First-principles data

PBE+D3 run on Al4TeSeS2 (P3m1), +1.5% biaxial strain in the (0001) plane finished: lowest optical phonon frequency at Γ (imaginary shown as negative) = 24.05 cm⁻¹
AM05 run on tetragonal NiMn2Zn (P4/mmm) finished: near-Fermi-level density of states (DOS, window half-width ≈ 0.2 eV) = 0.598 states/eV per atom, Fermi velocity averaged over the Fermi surface = 2.900 10⁵ m/s, spin polarization near EF = -47.29 %, largest local spin magnetic moment μ_spin = 3.127 μ_B
GGA-PBE run on Sc2SeTe2, sheet, +3% uniaxial strain in its plane, at right angles to a shortest lattice vector, other dimensions held (remark: doubtful) finished: effective mass of electrons = 0.59 m0
SevenNet-0 (machine-learned potential) run on Zr5C2N3 (C2/m), +0.75% uniaxial strain along [100] finished: V/N = 12.7 Å3/atom
r²SCAN run on hexagonal Ti4AlC2As (P-6m2), +2% [1-100] uniaxial strain finished: V/N = 13.7 Å3/atom
HSE06@PBE run on monoclinic In4S5Se (C2), at 4 GPa finished: theoretical lowest direct bandgap = 1.306 eV
GGA-PBE run on orthorhombic SnSiO4 (Cmmm) (remark: without LO-TO splitting) finished: ω_max(Γ) = 802 cm⁻¹
GGA-PBE run on orthorhombic Cd2ZnS2Se (Imm2) finished: lowest optical phonon frequency at Γ (imaginary shown as negative) = 48.00 cm⁻¹
PBE+D3(BJ) run on WVAs2Cl2 (P-6m2), at 2 GPa finished: lattice parameter a = 2.952 Å, cell parameter along the c axis = 13.36 Å, volumetric mass density = 7.499 g cm⁻³, avg. NN distance rNN = 2.537 Å, min. Cl–1NN distance = 2.518 Å, distance from chlorine to the furthest atom in its first coordination sphere = 2.518 Å
GW (G0W0@LDA) run on InGaAlP3 (P3m1), +1% biaxial strain in the (0001) plane finished: theoretical lowest direct bandgap = 1.764 eV
GGA-PBE run on orthorhombic TaVS5 (Pmm2), at 6 GPa (remark: doubtful) finished: magnetic moment per atom = 0.07 μB per atom
PET-MAD-S 1.6 (machine-learned potential) run on ScInN2 (C2/m), -2% biaxial strain in the (001) plane finished: V/N = 11.6 Å3/atom
SevenNet-0 (machine-learned potential) run on trigonal TlIn3Sb4 (P3m1) finished: arithmetic mean of the Voigt and Reuss shear moduli = 11.16 GPa, E_Hill = 30.37 GPa, elastic constant C11 = 51.59 GPa, elastic constant C12 = 30.18 GPa, elastic constant C13 = 26.01 GPa, elastic constant C33 = 60.02 GPa
PET-OMAD-S (machine-learned potential) run on trigonal ZrW2MoN4 (P3m1), +3% [11-20] uniaxial strain finished: energy relative to the unstrained structure = 11.06 meV per atom, axial stress under uniaxial loading (tensile positive) = 10.82 GPa
GGA-PBEsol run on tetragonal AuNiO2 (P-4m2), +2.4% [110] uniaxial strain finished: avg. transverse strain εT = -0.980 %
SevenNet-0 (machine-learned potential) run on PtNi3Al4 (P4/mmm), -1.5% uniaxial strain along [110] finished: energy relative to the unstrained structure = 0.883 meV per atom, axial stress under uniaxial loading (tensile positive) = -1.503 GPa